Simulation summary

| formula | theory | remark | result |
|---|---|---|---|
| formation of cyclo[C(CHCH3)CHCHCHCH]* and OH* from adsorbed ethylcyclopentadienyl and O* on Mo(110) | harmonic transition-state theory on optB88-vdW//rev-vdW-DF2 | the same calculation in rev-vdW-DF2 missed its lab check on barriers | log10 of the forward rate constant in s⁻¹ (200 °C, per site at unit coverages) 1.5; log10 of the forward rate constant in s⁻¹ (300 °C, per site at unit coverages) 3.5; log10 of the forward rate constant in s⁻¹ (400 °C, per site at unit coverages) 4.9; log10 of the backward rate constant in s⁻¹ (300 °C, per site at unit coverages) 8.2 |
| reaction cyclo[C(C(C)(CH2))CHCHC(CO)CHCH]* → cyclo[C(C(C)(CH2))CHCHCCHCH]* + CO* on Ru(10-11) | harmonic transition-state theory on rev-vdW-DF2 | this method missed its lab check on barriers | log10 of the forward rate constant in s⁻¹ (200 °C) 3.9; log10 of the forward rate constant in s⁻¹ (300 °C) 5.8; log10 of the forward rate constant in s⁻¹ (400 °C) 7.1; log10 of the backward rate constant in s⁻¹ (300 °C, per site at unit coverages) 4.5 |